According to r2SCAN+DMFT at 600 K with a fixed double counting, paramagnetic, from the conductivity under 0.5 eV, Mn$_{2}$Ga$_{5}$ [#127] has a plasma energy from the DMFT conductivity integrated up to 0.5 eV of 3.78 eV.
According to r2SCAN+DMFT at 600 K with a fixed double counting, paramagnetic, from the conductivity under 0.5 eV, Fe$_{6}$Co [#166] has a plasma energy from the DMFT conductivity integrated up to 0.5 eV of 5.50 eV.